- PtY₂ in #62, (010) face: DFT-r2SCAN surface energy 1.11 J/m²
- GeNiRh in #62, (013) face, ISPIN = 1: r2SCAN+rVV10 surface energy 2.15 J/m²
- CaCrLaMoO₆ in #7, (101̄) face: DFT-r2SCAN surface energy 1.48 J/m²
- orthorhombic LaLuO₃, (001) face: DFT-r2SCAN surface energy 1.23 J/m²
- Er₂O₂Te in #139, (001) face: DFT-r2SCAN surface energy 0.71 J/m²
- perovskite O₃TiY, (010) face: DFT-r2SCAN (remark: may be polar) surface energy 1.60 J/m²
- GaSc₂Sn₃ in #38, (015) face: DFT-r2SCAN surface energy 0.85 J/m²
- O₄Sn₂Ti in #135, (110) face: DFT-r2SCAN surface energy 0.27 J/m²
- Se₄SnSrZn in #43, (100) face: r2SCAN+rVV10 surface energy 0.59 J/m²
- CsNbS₅ in #14, (101) face: DFT-r2SCAN surface energy 0.16 J/m²
- Mg2Pd4AlSn in R-3m, (0001) surface: DFT-r2SCAN surface energy 1.27 J/m²
- CuGaMg₂Se₄ in #121, (102) face: DFT-r2SCAN surface energy 0.50 J/m²
- MgPRu₂ in #63, (010) face: DFT-r2SCAN surface energy 1.54 J/m²
- B₄V₃ in #71, (001) face: DFT-r2SCAN surface energy 3.80 J/m²
- Ag2GeSeS2 in Cc, (110) surface: DFT-r2SCAN surface energy 0.29 J/m²
- ZnBeSi2N4 in I-4, (112) surface: DFT-r2SCAN (remark: may be polar) surface energy 3.01 J/m²
- In₃MgSc₄ in #51, (100) face: r2SCAN+rVV10 surface energy 1.28 J/m²
- AuCs₃O in #194, (213̄0) face: DFT-r2SCAN (remark: perhaps lowered by a distortion) surface energy 0.13 J/m²
- InGaTe3 in Cc, (021) surface: DFT-PBEsol surface energy 0.36 J/m²
- Mo₄Nb₃Ti₂ in #164, (011̄2) face: r2SCAN+rVV10 surface energy 3.00 J/m²
- N₄Ta₂Y in #62, (100) face: DFT-r2SCAN surface energy 1.63 J/m²
- beta-CCuNS in #160, (101̄1) face: DFT-r2SCAN (remark: may be polar) surface energy 0.29 J/m²
- In7GaSb8 in F-43m, (100) surface: r2SCAN+rVV10 surface energy 0.69 J/m²
- HgTe₃Zn₂ in #44, (312) face: r2SCAN+rVV10 surface energy 0.37 J/m²
- BiInTe in #62, (201) face: r2SCAN+rVV10 (remark: may be polar) surface energy 0.50 J/m²
- Hg2GeSiSb4 in I-4, (101) surface: r2SCAN+rVV10 surface energy 0.53 J/m²
- Al₂PbTe in #122, (001) face: r2SCAN+rVV10 surface energy 0.59 J/m²
- FeMnZr in #38, (001) face: DFT-r2SCAN surface energy 1.98 J/m²
- As₄CdGa₄Se in #160, (112̄6) face: r2SCAN+rVV10 surface energy 0.85 J/m²
- NaNi₃O₆ in #12, (101̄) face: DFT-r2SCAN surface energy 0.89 J/m²
- CrNbO₁₄P₄ in #1, (001) face: r2SCAN+U surface energy 1.13 J/m²
- B₄CrY in #55, (211) face: DFT-r2SCAN surface energy 2.55 J/m²